Calculated properties

CH3C + O → CH2C + OH reaction with all species adsorbed on Ir(111) | harmonic transition-state theory on r²SCAN+rVV10//rev-vdW-DF2 (remark: the same calculation in rev-vdW-DF2 missed its lab check on barriers) | log10 of the forward rate constant in s⁻¹ (200 °C, per site at unit coverages) -4.0 | log10 of the forward rate constant in s⁻¹ (300 °C, per site at unit coverages) -1.1 | log10 of the forward rate constant in s⁻¹ (400 °C, per site at unit coverages) 1.0 | log10 of the backward rate constant in s⁻¹ (300 °C, per site at unit coverages) 2.5
the reaction N2H4* + O* → NH2NH* + OH* on Mo(110) | harmonic transition-state theory on optB88-vdW//rev-vdW-DF2 (remark: the same calculation in rev-vdW-DF2 missed its lab check on barriers; the barrier may be too low, as DFT didn't follow the whole path) | log10 of the forward rate constant in s⁻¹ (200 °C, per site at unit coverages) 6.5 | log10 of the forward rate constant in s⁻¹ (300 °C, per site at unit coverages) 7.6 | log10 of the forward rate constant in s⁻¹ (400 °C, per site at unit coverages) 8.4 | log10 of the backward rate constant in s⁻¹ (300 °C, per site at unit coverages) 6.5
reaction Ru(Me-amd)2(CO)2* → Ru(Me-amd)2(CO)* + CO* on Ru(0001) precovered with 12.6 Si per nm², 1.59 nm² cell, Me-amd: N,N'-dimethylacetamidinate | harmonic transition-state theory on r²SCAN+rVV10//rev-vdW-DF2 (remark: the same calculation in rev-vdW-DF2 missed its lab check on clean surfaces' barriers; the surface itself rearranges; an adsorbed state may be short-lived; the layer has a lower arrangement that the search missed; the layer rearranges into a lower form than its reference; the search may have missed a lower arrangement of the layer; DFT didn't follow the whole path; may be too fast, as any rise to the separated fragments isn't counted) | log10 of the forward rate constant in s⁻¹ (200 °C) 7.8 | log10 of the forward rate constant in s⁻¹ (300 °C) 8.1 | log10 of the forward rate constant in s⁻¹ (400 °C) 8.3
the reaction Nb(CH3)3Cl2* + SiI3* → Nb(CH3)3Cl* + SiClI3* on Si-terminated NbSi2(10-12) | harmonic transition-state theory on RPBE//rev-vdW-DF2 (remark: only an estimate, as no saddle converged) | log10 of the forward rate constant in s⁻¹ (200 °C, per site at unit coverages) 3.5 | log10 of the forward rate constant in s⁻¹ (300 °C, per site at unit coverages) 5.7 | log10 of the forward rate constant in s⁻¹ (400 °C, per site at unit coverages) 7.2 | log10 of the backward rate constant in s⁻¹ (300 °C, per site at unit coverages) 6.0
decomposition of adsorbed CHCHC(CHC)CHC to adsorbed CCHCCHC and adsorbed C2H2 on the Ni(111) surface | harmonic transition-state theory on r²SCAN+rVV10//rev-vdW-DF2 (remark: the same calculation in rev-vdW-DF2 missed its lab check on barriers) | log10 of the forward rate constant in s⁻¹ (200 °C) 3.0 | log10 of the forward rate constant in s⁻¹ (300 °C) 4.8 | log10 of the forward rate constant in s⁻¹ (400 °C) 6.0 | log10 of the backward rate constant in s⁻¹ (300 °C, per site at unit coverages) 3.9
*CH3C(C)NC → *CH2C(C)NC + *H on the Co/Si-terminated CoSi(100) facet | harmonic transition-state theory on RPBE//rev-vdW-DF2 | log10 of the forward rate constant in s⁻¹ (200 °C) 3.7 | log10 of the forward rate constant in s⁻¹ (300 °C) 5.2 | log10 of the forward rate constant in s⁻¹ (400 °C) 6.3 | log10 of the backward rate constant in s⁻¹ (300 °C, per site at unit coverages) 9.5
reaction SiI* → I* + Si* on Ru/Si-terminated CsCl-type RuSi(110) | harmonic transition-state theory on RPBE//rev-vdW-DF2 | log10 of the forward rate constant in s⁻¹ (200 °C) 5.8 | log10 of the forward rate constant in s⁻¹ (300 °C) 7.0 | log10 of the forward rate constant in s⁻¹ (400 °C) 7.8 | log10 of the backward rate constant in s⁻¹ (300 °C, per site at unit coverages) 9.0
the reaction Rh(acac)(cod)* + O* → Rh(cod)* + CH3C(O)2CHC(CH3)O* on Rh(211), acac: acetylacetonate, cod: 1,5-cyclooctadiene | harmonic transition-state theory on RPBE//rev-vdW-DF2 (remark: a lower path, on which other bonds change too, may exist; only an estimate, as no saddle converged) | log10 of the forward rate constant in s⁻¹ (200 °C, per site at unit coverages) -9.2 | log10 of the forward rate constant in s⁻¹ (300 °C, per site at unit coverages) -5.4 | log10 of the forward rate constant in s⁻¹ (400 °C, per site at unit coverages) -2.7 | log10 of the backward rate constant in s⁻¹ (300 °C, per site at unit coverages) -4.7
reaction SiH3Cl* → SiH3* + Cl* on Si-terminated C54-TiSi2(111) precovered with 10.3 Cl per nm², 1.36 nm² cell | harmonic transition-state theory on r²SCAN+rVV10//rev-vdW-DF2 (remark: the same calculation in rev-vdW-DF2 missed its lab check on clean surfaces' barriers; the surface itself rearranges; the layer rearranges into a lower form than its reference; the layer has a lower arrangement that the search missed; the barrier may be too high, as the path starts above the reactants' lowest state; counts from the reactant's rearranged layer; the top may be too high, as its layer is in a higher form than the reactant's; may include a further rebuilding of the surface) | log10 of the forward rate constant in s⁻¹ (200 °C) -15.4 | log10 of the forward rate constant in s⁻¹ (300 °C) -10.9 | log10 of the forward rate constant in s⁻¹ (400 °C) -7.8 | log10 of the backward rate constant in s⁻¹ (300 °C, per site at unit coverages) -3.3
reaction W((CH3)3CN)* → W(CH3C(CH2)(CH3)N)* + H* on Si-terminated tetragonal WSi2(112) | harmonic transition-state theory on optB88-vdW//rev-vdW-DF2 (remark: the same calculation in rev-vdW-DF2 missed its lab check on barriers) | log10 of the forward rate constant in s⁻¹ (200 °C) -7.0 | log10 of the forward rate constant in s⁻¹ (300 °C) -3.6 | log10 of the forward rate constant in s⁻¹ (400 °C) -1.3 | log10 of the backward rate constant in s⁻¹ (300 °C, per site at unit coverages) -4.8
reaction Sc(acac)* → Sc(CH3C(O)CHC(CH2)O)* + H* on Sc/Si-terminated ScSi(010) (axes c < a < b), acac: acetylacetonate | harmonic transition-state theory on r²SCAN+rVV10//rev-vdW-DF2 (remark: the same calculation in rev-vdW-DF2 missed its lab check on barriers; the program warned about an electronic state; the barrier may be too low, as DFT didn't follow the whole path) | log10 of the forward rate constant in s⁻¹ (200 °C) 4.3 | log10 of the forward rate constant in s⁻¹ (300 °C) 5.7 | log10 of the forward rate constant in s⁻¹ (400 °C) 6.8 | log10 of the backward rate constant in s⁻¹ (300 °C, per site at unit coverages) 7.6
cleavage of hydrogen from surface-bound CHOH, with COH and H both staying adsorbed, on Al3Ta(110) terminated by aluminum | harmonic transition-state theory on rev-vdW-DF2 (remark: this method missed its lab check on barriers) | log10 of the forward rate constant in s⁻¹ (200 °C) 3.6 | log10 of the forward rate constant in s⁻¹ (300 °C) 5.5 | log10 of the forward rate constant in s⁻¹ (400 °C) 6.8 | log10 of the backward rate constant in s⁻¹ (300 °C, per site at unit coverages) 9.8
*CH2 → *CH + *H on the Ni/Si-terminated NiSi(111) facet | harmonic transition-state theory on r²SCAN+rVV10//rev-vdW-DF2 (remark: the same calculation in rev-vdW-DF2 missed its lab check on barriers) | log10 of the forward rate constant in s⁻¹ (200 °C) 0.2 | log10 of the forward rate constant in s⁻¹ (300 °C) 2.5 | log10 of the forward rate constant in s⁻¹ (400 °C) 4.1 | log10 of the backward rate constant in s⁻¹ (300 °C, per site at unit coverages) 1.2
cleavage of bromine from surface-bound SiBr2CH3, with SiBrCH3 and Br both staying adsorbed, on TaSi2(10-12) terminated by silicon | harmonic transition-state theory on r²SCAN+rVV10//rev-vdW-DF2 (remark: the same calculation in rev-vdW-DF2 missed its lab check on barriers) | log10 of the forward rate constant in s⁻¹ (200 °C) 12.1 | log10 of the forward rate constant in s⁻¹ (300 °C) 12.2 | log10 of the forward rate constant in s⁻¹ (400 °C) 12.2 | log10 of the backward rate constant in s⁻¹ (300 °C, per site at unit coverages) 7.9
fragmentation of surface-bound SiHN(CH3)2 into surface-bound N(CH3)2 and SiH on the silicon-terminated (10-11) face of MoSi2 in its hexagonal form | harmonic transition-state theory on rev-vdW-DF2 (remark: this method missed its lab check on barriers) | log10 of the forward rate constant in s⁻¹ (200 °C) 8.1 | log10 of the forward rate constant in s⁻¹ (300 °C) 9.0 | log10 of the forward rate constant in s⁻¹ (400 °C) 9.7 | log10 of the backward rate constant in s⁻¹ (300 °C, per site at unit coverages) 7.8
reaction Mo((CH3)3CN)(N(CH3)2)* → Mo(N(CH3)2)* + (CH3)3CN* on Mo/N-terminated β-Mo2N(001) | harmonic transition-state theory on RPBE//rev-vdW-DF2 (remark: the program warned about an electronic state; a much lower path may exist; an earlier saddle may be higher) | log10 of the forward rate constant in s⁻¹ (200 °C) -5.5 | log10 of the forward rate constant in s⁻¹ (300 °C) -2.3 | log10 of the forward rate constant in s⁻¹ (400 °C) 0.0